DFT results

Mg₃Sc₄Cu (P4/mmm), (110) facet, 4.6 Å thick by r2SCAN meta-GGA => surface energy 1.1 J m⁻²
Al₂NP (Cm), (010) facet, 3.5 Å thick by GGA-PBEsol => electron affinity 3.3 eV